- GaInSe$_3$TeZn in P1: r²SCAN theoretical band gap 1.53 eV